Computed values

| formula | space group | case | theory | γ_surf [J/m^2] |
|---|---|---|---|---|
| V4AgTe8 | F-43m | (001) surface, 16.3 Å film | MACE-MPA-0 (machine-learned potential) | 0.19 |